First-principles data

Formula; Case; Theory; Remark; Energy of the final state relative to the neutral site alone and HCl in the gas [eV]
a regular Si-N bond near the interface of nitrided SiO2 on the polar faces of 4H-SiC; 0.3 Å into the amorphous SiO2 from interface 1, the Si face, (0001), of 4H-SiC against nitrided SiO2, total charge 0, reaction: among the atoms of Si-N + HCl, a step that breaks Si-C and Cl-H and forms Si-Cl, Si-C and N-H; HISS; "one path at one site in one model; not checked against measurements"; 0.44